First-principles data

According to DFT-r2SCAN, the recoil ejection of HfF from the surface of m-HfO2(-111) fluorinated to 18.3 F atoms/nm² (kick 25° from the outward normal at a random open azimuth to the group HfF as a whole, which has 3 Hf-O and 4 Hf-F bonds to the surface and whose Hf lies 1.78 Å below the highest atom, 1.31 nm² cell at 0 K) has a mean Bader charge on the bonded O neighbors before the kick of -1.28 e.
According to RPBE on r2SCAN+rVV10 geometries, a polar Pca2_1 HfO2(001) slab between the Ti faces of two TiN(111) electrodes shorted together (8 cation planes thick, rock-salt TiN strained to fit the film, abrupt single-domain model, polarization counted from cubic fluorite, with 1/2 O removed and 1/2 N added for each outermost cation at its top interface, polarized away from the top interface) (remark: the same calculation in HSE06 missed its lab check) has an n-type Schottky barrier with polarisation pointing away from the interface of 1.46 eV, an electron SBH at the interface on the head side of the polarization vector of 1.20 eV, a depth of the valence-band maximum below the electrode Fermi level (P away from the interface) of 3.10 eV and a φ_Bp at the interface where P points from the film into the electrode of 3.36 eV.